## MgCuAs (P3m1), (11$\bar{2}$0)-oriented surface, 6.2 Å thick film
DFT (PBEsol) results
surface energy: 0.74 J/m2

## Cr$_3$Co (Cmcm), (001)-oriented surface, 6.0 Å thick film
DFT (PBEsol) results
remark: doubtful
density of states within about 0.2 eV of the Fermi level: 1.304 states/eV per atom
spin polarisation near the Fermi level: 29.42 %
largest spin moment on one atom: 1.450 μB

## Ba12AlZn2 (I4/m)
DFT (PBEsol) results
formation energy: -0.07 eV/atom

## Ga$_3$AlN$_2$P$_2$ (Cm)
DFT-LDA results
density of states within about 0.4 eV of the Fermi level: 0.078 states/eV per atom

## Sr$_2$Pd (Pnma), (001)-oriented surface, 9.6 Å thick film
DFT-LDA results
work function: 1.20 eV

## ThCoSb (F$\bar{4}$3m), neutral Th vacancy ($\mathrm{V_{Th}}$), 48 atoms/cell
r2SCAN meta-GGA results
calculated widest gap near the Fermi level: 0.301 eV
calculated gap between filled and empty levels: 0.068 eV

## MgY$_2$ (Cmcm)
HSE06 hybrid DFT results
remark: doubtful: it includes the strain energy of another functional's geometry
formation energy: -0.10 eV/atom

## MgLaPtGe2 (I-4m2), neutral La-on-Mg antisite, 25-atom cell
HSEsol results
density of states within about 0.4 eV of the Fermi level: 0.222 states/eV per atom

## Sc$_3$SnO (P4/mbm), (100)-oriented surface, 12.3 Å thick film
r2SCAN meta-GGA results
work function: 2.67 eV

## PdAuSnSb (P3m1)
SevenNet-l3i5 (machine-learned potential) results
lowest optical phonon at the zone centre (negative if imaginary): 39.16 cm⁻¹

## CuAgZnBr$_4$ (P222)
BLYP results
longitudinal speed of sound in a polycrystal: 2.623 km/s
transverse speed of sound in a polycrystal: 1.175 km/s
elastic Debye temperature: 127.0 K

## VRhNi$_2$ (P4/mmm)
r2SCAN+rVV10 results
density of states within about 0.4 eV of the Fermi level: 0.985 states/eV per atom